Computed values

- In10Sn2O19 [Cmc21]: HSE06 hybrid DFT enthalpy of formation -1.50 eV/atom
- Cr47C48S [P-62m, #189]: DFT (PBEsol) enthalpy of formation -0.06 eV/atom